DFT results

Compound	Space group	Method	Remark	Theoretical band gap with spin-orbit coupling [eV]
Ca2Au2SbP	P3m1, no. 156	hybrid DFT (HSE06)	-	0.00
Sm2Re3Si5	P4/mnc, no. 128	DFT (r2SCAN)	4f levels left out	0.00
Mg8Ir2Bi	Cm, no. 8	DFT (r2SCAN)	-	0.00
Sr2Au7Bi	P-4m2, no. 115	DFT (r2SCAN)	-	0.00
YZrPt2	P2_1/m, no. 11	DFT (r2SCAN)	-	0.00
ScHf3S6	C2/m, no. 12	DFT (r2SCAN)	-	0.00
Ir5Al	Cmmm, no. 65	DFT (r2SCAN)	-	0.00
Ba3Ta2S7	I4/mmm, no. 139	hybrid DFT (HSE06)	-	0.00
WMoTeS3	P3m1, no. 156	hybrid DFT (HSE06)	-	0.00
Sc4Pd5Pt4	I4/m, no. 87	DFT (r2SCAN)	-	0.00
Sr2Au4ZnAl3	P-4m2	DFT (r2SCAN)	-	0.00
Ba6Pt2S	R-3, no. 148	DFT (r2SCAN)	-	0.00